{"compound": "2H delafossite CuAlO2", "system": "strained +2.25% in shear between [1-100] and [0001]", "method": "MN12-SX", "calculated Eg^dir [eV]": 4.048}
{"compound": "HfSnVS6", "space_group": "P312", "method": "vdW-DF-C09", "V/N [Å3/atom]": 20.3}
{"compound": "HgInPTe", "space_group": "R3m", "method": "PET-OMat-S (machine-learned potential)", "C44 [GPa]": 12.09, "polycrystalline Poisson's ratio ν (Hill average)": 0.320, "vL (polycrystal) [km s⁻¹]": 3.204, "transverse sound velocity vt of the polycrystalline aggregate [km s⁻¹]": 1.649, "θD from the mean sound velocity [K]": 174.7}
{"compound": "HfZrGe2O8", "space_group": "Pm", "method": "PBEsol", "calculated Eg^dir [eV]": 3.965}